Calculated properties

At the HSE level, the (100) facet of La2Y2Ge2O (I4/mmm) (4.5 Å slab) shows a calculated band-gap energy of 0.00 eV.

According to r²SCAN, a neutral Pd vacancy in NbPdCu4 (F-43m) (24-atom simulation cell, with respect to the elemental phases) has a formation enthalpy of 3.12 eV.